Calculated properties

According to r2SCAN+rVV10 with HSE06 band edges, antisite Se on the Te sublattice (Se_Te) in Cu2CdSnTeSe3 in Cm, No. 8 (in the growth regime where the defect forms most readily) has a formation energy at the VBM for charge state 0 of -0.06 eV.
According to DFT (r2SCAN), the (001) Fe5Ni7 surface in C2/m, No. 12 (FeNi2 termination above Fe2Ni) has a work function of 4.6 eV.
According to DFT (r2SCAN), the (102) surface of SrCaGe2 in Pmc21 (ending in Ge over Sr and, on the other side, ending in Ge over Ca) has a γ_avg of 0.61 J m-2 and a mean surface stress (fxx + fyy)/2 (tension positive) of 0.8 N/m.
At the DFT (r2SCAN) level, a randomly substituted solid solution of Ti2GaC0.25N0.75 in P63/mmc, No. 194 shows an average Ti–C nearest-neighbor distance of 2.10 Å and an average Ti–N nearest-neighbor distance of 2.08 Å.
According to hybrid DFT (HSE06), substitutional N on the Se site (N_Se) in Th2Se5 in Pbcn, No. 60 (8d: 0.11, 0.1, 0.36) has an acceptor ionization energy (0/-) of 0.00 eV and a (0/-) thermodynamic transition level below the conduction band edge of 1.36 eV.
According to r2SCAN+rVV10, BaTi8S16 in P-3m1 has a layer strain upon isolation from the bulk of 0.0 %, a layer-to-layer distance in the crystal of 13.41 Å and a closest atomic contact between neighboring layers of 3.51 Å.
According to hybrid DFT (HSE06), YAgP2Se6 in P-31c, No. 163 has a calculated electronic band gap of a single layer of 2.56 eV.
According to DFT (r2SCAN), a randomly substituted solid solution of CuBxFe1−xS2 (x = 0.25) in I-42d, No. 122 has a mixing enthalpy of 13.6 meV atom⁻¹, an interaction parameter Ω of 0.289 eV per shared site, a density of 4.22 g/cm^3 and an excess volume relative to Vegard's law of 0.0 %.
According to DFT (r2SCAN), the (001) BaNdInO4 surface in P21/c, No. 14 (O termination above In, from the bulk band edges) (remark: 4f levels left out) has a valence band maximum below the vacuum level of 5.4 eV.
At the DFT (r2SCAN) level, the (001) YCr2Si2 surface in I4/mmm, No. 139 (a half layer of Y termination above Si) shows a work function of 3.0 eV.
At the DFT (r2SCAN) level, the (11-21) surface of TmIrSn in P-62m (ending in IrSn over Tm) shows a work function of 4.2 eV.
According to r2SCAN with HSE06 band edges, Ag2BeSnS4 in I-4 has a p-type pinning energy E_pin(p) − E_VBM of 0.25 eV and an n-type pinning energy below the conduction band minimum of 0.40 eV.